Calculated properties

Formula  Space group  Theory  Minimum nearest-neighbour distance [angstrom]
InAl$_4$As$_2$Sb$_3$  Cm  hybrid DFT (HSE06)  2.477
V$_4$W$_5$  C2/m  DFT (r2SCAN)  2.650
LaSb$_2$ (lanthanum diantimonide)  P2$_1$/c  DFT (PBEsol)  2.906
YAgS2  C2  DFT (r2SCAN)  2.621
AuAsO$_3$  C2/m  DFT (r2SCAN)  1.805
Ir$_8$Rh$_2$Co  C2/m  DFT (r2SCAN)  2.658
ZrTiO$_4$ (zirconium titanate)  P2$_1$  DFT (r2SCAN)  1.836
Ag$_5$Cu  Cm  DFT (r2SCAN)  2.730
MgSn$_2$  C2/m  DFT (r2SCAN)  2.951
SrGeV$_2$O$_8$  C2/m  hybrid DFT (HSE06)  1.637
Fe2Pd3Ni  C2/m  DFT (PBEsol)  2.597
Sr4O3F2  C2/m  DFT (r2SCAN)  2.455
Ge$_4$S$_2$SeTe  P2$_1$/m  DFT (PBEsol)  2.526
Nb$_2$Te$_3$  C2/m  DFT (PBEsol)  2.748
FePd$_3$Au  C2/c  DFT (PBEsol)  2.695
Ba8Au2P  C2/m  DFT (PBEsol)  3.067